DFT results

Crystal & Symmetry & Method & Calculated smallest direct gap [eV] \\
\hline
Sn2SiGeO8 & Pmmm & DFT (PBEsol) & 1.044 \\